6-atom Nb cluster supported on α-cristobalite SiO₂(101) with a single-silanol density of 4.9 nm⁻², lowest-energy structure lying parallel to the surface; r²SCAN+rVV10 (remark: the flat form isn't level); min. d(Nb–Nb), intracluster 2.19 Å; distance to the nearest surface O atom 2.17 Å; net Bader charge of the cluster 1.30 e; total Hirshfeld spin moment of the cluster 0.2 μ_B; adhesion energy relative to the free cluster frozen in its supported geometry (positive = bound) 2.92 eV
Nb_5 cluster on the clean GaAs(110) surface, lowest-energy non-flat-lying structure; r²SCAN+rVV10 (remark: an atom lies within the surface); min. d(Nb–Nb), intracluster 2.64 Å; distance to the nearest surface As atom 2.48 Å; net Bader charge of the cluster 3.28 e; total Hirshfeld spin moment of the cluster 0.4 μ_B; adhesion energy relative to the free cluster frozen in its supported geometry (positive = bound) 12.52 eV
Nb6/MoS₂ monolayer, freestanding, with 1 in 16 top S atoms vacant, lowest-energy non-flat-lying structure; r²SCAN+rVV10; min. d(Nb–Nb), intracluster 2.30 Å; distance to the nearest surface S atom 2.38 Å; net Bader charge of the cluster 2.41 e; total Hirshfeld spin moment of the cluster 0.0 μ_B; adhesion energy relative to the free cluster frozen in its supported geometry (positive = bound) 9.32 eV